First-principles data

formula; symmetry; functional; result
Ba₂Ni₃Ga₅; Ibam, no. 72; r2SCAN; "d_NN(Ni–Ga) 2.39 angstrom; d_NN(Ba–Ga) 3.28 angstrom"
NaBaRhH₆; F-43m, no. 216; r2SCAN; "d_NN(Rh–H) 1.66 angstrom; d_NN(Ba–H) 2.76 angstrom; d_NN(Na–H) 2.76 angstrom"
C₆H₁₈Cl₂MnN₁₈O₄; P3, no. 143; r2SCAN+rVV10; "d_NN(N–H) 1.02 angstrom; d_NN(C–H) 1.08 angstrom; d_NN(C–N) 1.30 angstrom; d_NN(O–Cl) 1.45 angstrom; d_NN(Mn–N) 2.14 angstrom; d_NN(H–Cl) 2.27 angstrom"
Ca₄InSn₂; R-3m, no. 166; r2SCAN; "d_NN(Ca–Sn) 3.24 angstrom; d_NN(Ca–In) 3.32 angstrom"
ScBC; P6₃/mmc, no. 194; r2SCAN; "d_NN(B–C) 1.68 angstrom; d_NN(Sc–B) 2.48 angstrom"
Li2HfCl6; P-31c; r2SCAN+rVV10; "d_NN(Hf–Cl) 2.45 angstrom; d_NN(Li–Cl) 2.54 angstrom"
La12MgIn3; P4/mmm; r2SCAN; "La–La nearest-neighbor distance 3.55 angstrom; d_NN(La–In) 3.58 angstrom; d_NN(La–Mg) 3.61 angstrom"
LiBC4N4; P-43m; r2SCAN; "d_NN(C–N) 1.15 angstrom; d_NN(B–C) 1.58 angstrom; d_NN(Li–N) 2.02 angstrom"